## Tl2WCl6 (111) (space group Fm-3m, No. 225), 17.4 Å film
PBE results
WF: 4.47 eV